Calculations on Ni2Pt (space group Cmcm) with r2SCAN yield a mean Bader basin volume (Ni) of 10.2 Å³ and a mean Bader basin volume (Pt) of 16.5 Å³.
Calculations on Ba2GeSbSe5 (space group Cmc21) with r²SCAN+rVV10 yield a quadrupole coupling size (Sb) of 210 MHz and a highest NQR line (Sb) of 61.9 MHz.